First-principles data

According to transition-state theory with Eckart tunneling on ωB97M-V//ωB97X-D3(BJ), the gas-phase protolysis TiCp(OH)2Cl + H2O → TiCp(OH)3 + HCl (remark: this method missed its lab check on rates) has a log10(k_∞/cm³ molecule⁻¹ s⁻¹) at 100 °C of -18.4, a log10(k_∞/cm³ molecule⁻¹ s⁻¹) at 200 °C of -17.7, a log10(k_∞/cm³ molecule⁻¹ s⁻¹) at 300 °C of -17.1 and a log10(k_∞/cm³ molecule⁻¹ s⁻¹) at 400 °C of -16.7.
According to transition-state theory with Eckart tunneling on CCSD(T)//ωB97X-D3(BJ), the protonolysis reaction WO(NH₂)₃F(g) + NH₃(g) → WO(NH₂)₄(g) + HF(g) (remark: the same calculation in ωB97M-V missed its lab check on rates; its basis overbinds saddles with such heavy atoms, so the barrier is probably too low) has a log10(k_∞/cm³ molecule⁻¹ s⁻¹) at 100 °C of -24.8, a log10(k_∞/cm³ molecule⁻¹ s⁻¹) at 200 °C of -22.1, a log10(k_∞/cm³ molecule⁻¹ s⁻¹) at 300 °C of -20.5 and a log10(k_∞/cm³ molecule⁻¹ s⁻¹) at 400 °C of -19.4.
According to transition-state theory with Eckart tunneling on r²SCAN-D4//ωB97X-D3(BJ), the protonolysis reaction In(CH₃)F₂(g) + HF(g) → InF₃(g) + CH₄(g) (remark: the same calculation in ωB97M-V missed its lab check on rates) has a log10(k_∞/cm³ molecule⁻¹ s⁻¹) at 100 °C of -18.8, a log10(k_∞/cm³ molecule⁻¹ s⁻¹) at 200 °C of -17.7, a log10(k_∞/cm³ molecule⁻¹ s⁻¹) at 300 °C of -16.9 and a log10(k_∞/cm³ molecule⁻¹ s⁻¹) at 400 °C of -16.3.
According to transition-state theory with Eckart tunneling on PBE0-D3(BJ)//ωB97X-D3(BJ), the gas-phase silylation reaction MoF₅ + SiH₂Cl₂ → Mo(SiHCl₂)F₄ + HF (remark: not checked against measurements) has a log10(k_∞/cm³ molecule⁻¹ s⁻¹) at 100 °C of -33.8, a log10(k_∞/cm³ molecule⁻¹ s⁻¹) at 200 °C of -29.8, a log10(k_∞/cm³ molecule⁻¹ s⁻¹) at 300 °C of -27.2 and a log10(k_∞/cm³ molecule⁻¹ s⁻¹) at 400 °C of -25.3.
According to transition-state theory with Eckart tunneling on r²SCAN-D4//ωB97X-D3(BJ), the gas-phase ligand exchange TaH3Cp2 + Zn(C2H5)2 → TaH2(C2H5)Cp2 + ZnH(C2H5) (remark: not checked against measurements; part of the path wasn't followed, so the barrier may be higher) has a log10(k_∞/cm³ molecule⁻¹ s⁻¹) at 100 °C of -27.5, a log10(k_∞/cm³ molecule⁻¹ s⁻¹) at 200 °C of -25.1, a log10(k_∞/cm³ molecule⁻¹ s⁻¹) at 300 °C of -23.6 and a log10(k_∞/cm³ molecule⁻¹ s⁻¹) at 400 °C of -22.4.
At the transition-state theory with Eckart tunneling on ωB97M-V//ωB97X-D3(BJ) level, RhCl(CO)₂ + CH₃C(O)OH → Rh(CH₃C(O)O)(CO)₂ + HCl (protonolysis, gas phase) (remark: this method missed its lab check on rates; overstated, as the saddle lies below the reactants) shows a log10(k_∞/cm³ molecule⁻¹ s⁻¹) at 100 °C of -12.1, a log10(k_∞/cm³ molecule⁻¹ s⁻¹) at 200 °C of -12.8, a log10(k_∞/cm³ molecule⁻¹ s⁻¹) at 300 °C of -13.2 and a log10(k_∞/cm³ molecule⁻¹ s⁻¹) at 400 °C of -13.4.
At the transition-state theory with Eckart tunneling on ωB97M-V//ωB97X-D3(BJ) level, the ligand redistribution BBr₃(g) + TiCl₄(g) → BBr₂Cl(g) + TiBrCl₃(g) (remark: not checked against measurements) shows a log10(k_∞/cm³ molecule⁻¹ s⁻¹) at 100 °C of -19.6, a log10(k_∞/cm³ molecule⁻¹ s⁻¹) at 200 °C of -18.6, a log10(k_∞/cm³ molecule⁻¹ s⁻¹) at 300 °C of -17.9 and a log10(k_∞/cm³ molecule⁻¹ s⁻¹) at 400 °C of -17.4.
According to transition-state theory with Eckart tunneling on PBE0-D3(BJ)//ωB97X-D3(BJ), the gas-phase reaction H2O + SiCl(OSiH3)3 → HCl + Si(OH)(OSiH3)3 (second reactant: a molecular model of a chloride; surface modeled: silica) (remark: not checked against measurements) has a log10(k_∞/cm³ molecule⁻¹ s⁻¹) at 100 °C of -24.9, a log10(k_∞/cm³ molecule⁻¹ s⁻¹) at 200 °C of -22.7, a log10(k_∞/cm³ molecule⁻¹ s⁻¹) at 300 °C of -21.1 and a log10(k_∞/cm³ molecule⁻¹ s⁻¹) at 400 °C of -20.0.
At the transition-state theory with Eckart tunneling on PW6B95-D3(BJ)//ωB97X-D3(BJ) level, the gas-phase abstraction WH2Cp2 + F → WHCp2 + HF (remark: not checked against measurements; in ωB97M-V at 300 °C it's limited by collisions, so only an upper bound; overstated, as the saddle lies below the reactants; strong spin-orbit coupling is left out) shows a log10(k_∞/cm³ molecule⁻¹ s⁻¹) at 100 °C of -9.3, a log10(k_∞/cm³ molecule⁻¹ s⁻¹) at 200 °C of -9.2, a log10(k_∞/cm³ molecule⁻¹ s⁻¹) at 300 °C of -9.2 and a log10(k_∞/cm³ molecule⁻¹ s⁻¹) at 400 °C of -9.2.
According to transition-state theory with Eckart tunneling on r²SCAN-D4//ωB97X-D3(BJ), the gas-phase abstraction SiH2I2 + Br → SiHI2 + HBr (remark: overstated, as the saddle lies below the reactants) has a log10(k_∞/cm³ molecule⁻¹ s⁻¹) at 100 °C of -9.6, a log10(k_∞/cm³ molecule⁻¹ s⁻¹) at 200 °C of -9.5, a log10(k_∞/cm³ molecule⁻¹ s⁻¹) at 300 °C of -9.5 and a log10(k_∞/cm³ molecule⁻¹ s⁻¹) at 400 °C of -9.4.
According to transition-state theory with Eckart tunneling on PBE0-D3(BJ)//ωB97X-D3(BJ), the vapor-phase oxidative addition (OA) step IrCl(CO)₃ + HI → IrHClI(CO)₃ (remark: the same calculation in ωB97M-V missed its lab check on rates; may be far slower at low pressure) has a log10(k_∞/cm³ molecule⁻¹ s⁻¹) at 100 °C of -16.3, a log10(k_∞/cm³ molecule⁻¹ s⁻¹) at 200 °C of -15.8, a log10(k_∞/cm³ molecule⁻¹ s⁻¹) at 300 °C of -15.5 and a log10(k_∞/cm³ molecule⁻¹ s⁻¹) at 400 °C of -15.2.
At the transition-state theory with Eckart tunneling on PBE0-D3(BJ)//ωB97X-D3(BJ) level, the ligand redistribution Sn(CH₃)₃Cl(g) + Al(CH₃)₃(g) → Sn(CH₃)₄(g) + Al(CH₃)₂Cl(g) (remark: not checked against measurements) shows a log10(k_∞/cm³ molecule⁻¹ s⁻¹) at 100 °C of -17.5, a log10(k_∞/cm³ molecule⁻¹ s⁻¹) at 200 °C of -17.0, a log10(k_∞/cm³ molecule⁻¹ s⁻¹) at 300 °C of -16.6 and a log10(k_∞/cm³ molecule⁻¹ s⁻¹) at 400 °C of -16.3.
According to transition-state theory with Eckart tunneling on ωB97M-V//ωB97X-D3(BJ), the gas-phase protolysis Rh(EtCp)(chd) + HCOOH → Rh(HCOO)(chd) + EtCpH (EtCpH: 1-ethylcyclopentadiene, chd: 1,3-cyclohexadiene) (remark: this method missed its lab check on rates) has a log10(k_∞/cm³ molecule⁻¹ s⁻¹) at 100 °C of -31.2, a log10(k_∞/cm³ molecule⁻¹ s⁻¹) at 200 °C of -27.8, a log10(k_∞/cm³ molecule⁻¹ s⁻¹) at 300 °C of -25.6 and a log10(k_∞/cm³ molecule⁻¹ s⁻¹) at 400 °C of -24.0.
At the transition-state theory with Eckart tunneling on r²SCAN-D4//ωB97X-D3(BJ) level, the gas-phase abstraction Rh(EtCp)(chd) + CH3 → Rh(cyclo[CH2CHCHCHCHCH])(EtCp) + CH4 (chd: 1,3-cyclohexadiene) (remark: not checked against measurements) shows a log10(k_∞/cm³ molecule⁻¹ s⁻¹) at 100 °C of -14.7, a log10(k_∞/cm³ molecule⁻¹ s⁻¹) at 200 °C of -14.4, a log10(k_∞/cm³ molecule⁻¹ s⁻¹) at 300 °C of -14.2 and a log10(k_∞/cm³ molecule⁻¹ s⁻¹) at 400 °C of -14.0.
According to transition-state theory with Eckart tunneling on PBE0-D3(BJ)//ωB97X-D3(BJ), the gas-phase oxidative addition WCp2 + Cl2 → WCp2Cl2 (remark: the same calculation in ωB97M-V missed its lab check on rates; needs a change of spin, so may be far slower; overstated, as the saddle lies below the reactants; may be far slower at low pressure; strong spin-orbit coupling is left out) has a log10 of the high-pressure-limit rate constant (cm³ molecule⁻¹ s⁻¹) for the triplet pathway at 100 °C of -11.2, a log10 of the high-pressure-limit rate constant (cm³ molecule⁻¹ s⁻¹) for the triplet pathway at 200 °C of -11.5, a log10 of the high-pressure-limit rate constant (cm³ molecule⁻¹ s⁻¹) for the triplet pathway at 300 °C of -11.6 and a log10 of the high-pressure-limit rate constant (cm³ molecule⁻¹ s⁻¹) for the triplet pathway at 400 °C of -11.7.
At the transition-state theory with Eckart tunneling on PBE0-D3(BJ)//ωB97X-D3(BJ) level, the gas-phase protolysis PtF6 + HBr → PtBrF5 + HF (remark: the same calculation in ωB97M-V missed its lab check on rates; in ωB97M-V at 300 °C it's limited by collisions, so only an upper bound; overstated, as the saddle lies below the reactants; strong spin-orbit coupling is left out) shows a log10(k_∞/cm³ molecule⁻¹ s⁻¹) at 100 °C of -9.6, a log10(k_∞/cm³ molecule⁻¹ s⁻¹) at 200 °C of -9.5, a log10(k_∞/cm³ molecule⁻¹ s⁻¹) at 300 °C of -9.5 and a log10(k_∞/cm³ molecule⁻¹ s⁻¹) at 400 °C of -9.4.
According to transition-state theory with Eckart tunneling on CCSD(T)//ωB97X-D3(BJ), the gas-phase ligand exchange ZrH2F2 + SiH4 → ZrH3F + SiH3F (remark: not checked against measurements; its basis overbinds saddles with such heavy atoms, so the barrier is probably too low) has a log10(k_∞/cm³ molecule⁻¹ s⁻¹) at 100 °C of -27.7, a log10(k_∞/cm³ molecule⁻¹ s⁻¹) at 200 °C of -24.7, a log10(k_∞/cm³ molecule⁻¹ s⁻¹) at 300 °C of -22.7 and a log10(k_∞/cm³ molecule⁻¹ s⁻¹) at 400 °C of -21.2.
At the transition-state theory with Eckart tunneling on PBE0-D3(BJ)//ωB97X-D3(BJ) level, the vapor-phase conversion of Nb(CH₃O)₅ to Nb(N(CH₃)₂)(CH₃O)₄ by ligand exchange with SiH₃N(CH₃)₂ (byproduct SiH₃OCH₃) (remark: not checked against measurements; overstated, as the saddle lies below the reactants) shows a log10(k_∞/cm³ molecule⁻¹ s⁻¹) at 100 °C of -16.9, a log10(k_∞/cm³ molecule⁻¹ s⁻¹) at 200 °C of -16.9, a log10(k_∞/cm³ molecule⁻¹ s⁻¹) at 300 °C of -16.8 and a log10(k_∞/cm³ molecule⁻¹ s⁻¹) at 400 °C of -16.7.
At the transition-state theory with Eckart tunneling on PBE0-D3(BJ)//ωB97X-D3(BJ) level, the gas-phase reaction between GeH₄ and CF₃ yielding GeH₃ and CHF₃ by abstraction shows a log10(k_∞/cm³ molecule⁻¹ s⁻¹) at 100 °C of -12.7, a log10(k_∞/cm³ molecule⁻¹ s⁻¹) at 200 °C of -12.6, a log10(k_∞/cm³ molecule⁻¹ s⁻¹) at 300 °C of -12.5 and a log10(k_∞/cm³ molecule⁻¹ s⁻¹) at 400 °C of -12.4.
At the transition-state theory with Eckart tunneling on CCSD(T)//ωB97X-D3(BJ) level, the gas-phase reaction between RhH(CO)₄ and SiF₂ yielding the insertion product Rh(SiHF₂)(CO)₄ (remark: the same calculation in ωB97M-V missed its lab check on rates; may be far slower at low pressure; its basis overbinds saddles with such heavy atoms, so the barrier is probably too low) shows a log10(k_∞/cm³ molecule⁻¹ s⁻¹) at 100 °C of -28.4, a log10(k_∞/cm³ molecule⁻¹ s⁻¹) at 200 °C of -25.5, a log10(k_∞/cm³ molecule⁻¹ s⁻¹) at 300 °C of -23.6 and a log10(k_∞/cm³ molecule⁻¹ s⁻¹) at 400 °C of -22.2.
At the transition-state theory with Eckart tunneling on PW6B95-D3(BJ)//ωB97X-D3(BJ) level, the ligand redistribution RuOF₄(g) + SiH(CH₃)₃(g) → RuH(O)F₃(g) + SiF(CH₃)₃(g) (remark: not checked against measurements; a lower saddle may exist) shows a log10(k_∞/cm³ molecule⁻¹ s⁻¹) at 100 °C of -16.9, a log10(k_∞/cm³ molecule⁻¹ s⁻¹) at 200 °C of -16.5, a log10(k_∞/cm³ molecule⁻¹ s⁻¹) at 300 °C of -16.1 and a log10(k_∞/cm³ molecule⁻¹ s⁻¹) at 400 °C of -15.9.
At the transition-state theory with Eckart tunneling on r²SCAN-D4//ωB97X-D3(BJ) level, the protonolysis reaction MoF₆(g) + PH₃(g) → Mo(PH₂)F₅(g) + HF(g) (remark: the same calculation in ωB97M-V missed its lab check on rates) shows a log10(k_∞/cm³ molecule⁻¹ s⁻¹) at 100 °C of -30.4, a log10(k_∞/cm³ molecule⁻¹ s⁻¹) at 200 °C of -26.7, a log10(k_∞/cm³ molecule⁻¹ s⁻¹) at 300 °C of -24.3 and a log10(k_∞/cm³ molecule⁻¹ s⁻¹) at 400 °C of -22.5.
According to transition-state theory with Eckart tunneling on PBE0-D3(BJ)//ωB97X-D3(BJ), the gas-phase abstraction Rh(EtCp)(cod) + H → Rh(cyclo[C(CHCH3)CHCHCHCH])(cod) + H2 (cod: 1,5-cyclooctadiene) (remark: not checked against measurements) has a log10(k_∞/cm³ molecule⁻¹ s⁻¹) at 100 °C of -11.2, a log10(k_∞/cm³ molecule⁻¹ s⁻¹) at 200 °C of -11.0, a log10(k_∞/cm³ molecule⁻¹ s⁻¹) at 300 °C of -10.9 and a log10(k_∞/cm³ molecule⁻¹ s⁻¹) at 400 °C of -10.8.
According to transition-state theory with Eckart tunneling on r²SCAN-D4//ωB97X-D3(BJ), the protonolysis reaction Al(C₂H₅)(NH₂)₂(g) + NH₃(g) → Al(NH₂)₃(g) + C₂H₆(g) (remark: the same calculation in ωB97M-V missed its lab check on rates) has a log10(k_∞/cm³ molecule⁻¹ s⁻¹) at 100 °C of -16.6, a log10(k_∞/cm³ molecule⁻¹ s⁻¹) at 200 °C of -16.0, a log10(k_∞/cm³ molecule⁻¹ s⁻¹) at 300 °C of -15.4 and a log10(k_∞/cm³ molecule⁻¹ s⁻¹) at 400 °C of -15.0.
At the transition-state theory with Eckart tunneling on r²SCAN-D4//ωB97X-D3(BJ) level, Ru(CH₂CHCH₂)₂(cod)(g) + BH₃(g) → RuH(CH₂CHCH₂)(cod)(g) + BH₂CH₂CHCH₂(g) (cod: 1,5-cyclooctadiene) (remark: not checked against measurements; one step's saddle wasn't found in DFT) shows a log10(k_∞/cm³ molecule⁻¹ s⁻¹) at 100 °C of -19.1, a log10(k_∞/cm³ molecule⁻¹ s⁻¹) at 200 °C of -17.9, a log10(k_∞/cm³ molecule⁻¹ s⁻¹) at 300 °C of -17.1 and a log10(k_∞/cm³ molecule⁻¹ s⁻¹) at 400 °C of -16.5.
According to transition-state theory with Eckart tunneling on r²SCAN-D4//ωB97X-D3(BJ), the gas-phase reaction HfCp2Cl2 + Si(OSiH3)3 → HfCp2Cl + SiCl(OSiH3)3 (second reactant: a molecular model of an E′ centre, which is a threefold Si with an unpaired electron; surface modeled: silica) (remark: not checked against measurements; strong spin-orbit coupling is left out) has a log10(k_∞/cm³ molecule⁻¹ s⁻¹) at 100 °C of -17.6, a log10(k_∞/cm³ molecule⁻¹ s⁻¹) at 200 °C of -17.5, a log10(k_∞/cm³ molecule⁻¹ s⁻¹) at 300 °C of -17.4 and a log10(k_∞/cm³ molecule⁻¹ s⁻¹) at 400 °C of -17.3.
At the transition-state theory with Eckart tunneling on PBE0-D3(BJ)//ωB97X-D3(BJ) level, the gas-phase abstraction Hf(N(CH3)2)3Cp + CH3 → Hf(CH3NCH2)(N(CH3)2)2Cp + CH4 (remark: not checked against measurements) shows a log10(k_∞/cm³ molecule⁻¹ s⁻¹) at 100 °C of -15.4, a log10(k_∞/cm³ molecule⁻¹ s⁻¹) at 200 °C of -15.0, a log10(k_∞/cm³ molecule⁻¹ s⁻¹) at 300 °C of -14.8 and a log10(k_∞/cm³ molecule⁻¹ s⁻¹) at 400 °C of -14.5.
At the transition-state theory with Eckart tunneling on r²SCAN-D4//ωB97X-D3(BJ) level, the protonolysis reaction SiI₃CH₃(g) + HI(g) → SiI₄(g) + CH₄(g) (remark: the same calculation in ωB97M-V missed its lab check on rates) shows a log10(k_∞/cm³ molecule⁻¹ s⁻¹) at 100 °C of -42.4, a log10(k_∞/cm³ molecule⁻¹ s⁻¹) at 200 °C of -36.3, a log10(k_∞/cm³ molecule⁻¹ s⁻¹) at 300 °C of -32.4 and a log10(k_∞/cm³ molecule⁻¹ s⁻¹) at 400 °C of -29.6.
According to transition-state theory with Eckart tunneling on ωB97M-V//ωB97X-D3(BJ), the gas-phase reaction between HfF₄ and SiF₂ yielding the insertion product Hf(SiF₃)F₃ (remark: this method missed its lab check on rates; a lower saddle may exist; part of the path wasn't followed, so the barrier may be higher; a far lower saddle may exist; overstated, as the saddle lies below the reactants; may be far slower at low pressure; another path may be far faster) has a log10(k_∞/cm³ molecule⁻¹ s⁻¹) at 100 °C of -12.9, a log10(k_∞/cm³ molecule⁻¹ s⁻¹) at 200 °C of -13.0, a log10(k_∞/cm³ molecule⁻¹ s⁻¹) at 300 °C of -13.1 and a log10(k_∞/cm³ molecule⁻¹ s⁻¹) at 400 °C of -13.1.
According to transition-state theory with Eckart tunneling on PBE0-D3(BJ)//ωB97X-D3(BJ), the gas-phase ligand exchange BBr3 + SiCl4 → BBr2Cl + SiBrCl3 (remark: not checked against measurements) has a log10(k_∞/cm³ molecule⁻¹ s⁻¹) at 100 °C of -32.1, a log10(k_∞/cm³ molecule⁻¹ s⁻¹) at 200 °C of -28.4, a log10(k_∞/cm³ molecule⁻¹ s⁻¹) at 300 °C of -26.0 and a log10(k_∞/cm³ molecule⁻¹ s⁻¹) at 400 °C of -24.3.
According to transition-state theory with Eckart tunneling on PW6B95-D3(BJ)//ωB97X-D3(BJ), the gas-phase abstraction Ru(cymene)(chd) + CH₃ → Ru(cyclo[C(CH(CH₃)₂)CHCHC(CH₂)CHCH])(chd) + CH₄ (chd: 1,3-cyclohexadiene, cymene: p-cymene) (remark: not checked against measurements) has a log10(k_∞/cm³ molecule⁻¹ s⁻¹) at 100 °C of -17.7, a log10(k_∞/cm³ molecule⁻¹ s⁻¹) at 200 °C of -17.0, a log10(k_∞/cm³ molecule⁻¹ s⁻¹) at 300 °C of -16.5 and a log10(k_∞/cm³ molecule⁻¹ s⁻¹) at 400 °C of -16.0.
At the transition-state theory with Eckart tunneling on r²SCAN-D4//ωB97X-D3(BJ) level, the gas-phase abstraction Mo(PhMe)2 + CH3 → Mo(cyclo[C(CH2)CHCHCHCHCH])(PhMe) + CH4 (remark: not checked against measurements) shows a log10(k_∞/cm³ molecule⁻¹ s⁻¹) at 100 °C of -17.2, a log10(k_∞/cm³ molecule⁻¹ s⁻¹) at 200 °C of -16.5, a log10(k_∞/cm³ molecule⁻¹ s⁻¹) at 300 °C of -16.0 and a log10(k_∞/cm³ molecule⁻¹ s⁻¹) at 400 °C of -15.5.